Simulation summary

Compound	Space group	Case	Theory	Maximum local magnetic moment (PBEsol+U+V) [μB]
orthorhombic CoCsO2	Pna21	element: Co	PBEsol+U+V (U and V by linear response)	2.65
CuNi4O5	C2/m	element: Ni	PBEsol+U+V (U and V by linear response)	1.66
rhombohedral MnHfB2O6	R-3	-	PBEsol+U+V (U and V by linear response)	4.34
monoclinic MoNbSr2O6	P21/c	element: Mo	PBEsol+U+V (U and V by linear response)	1.56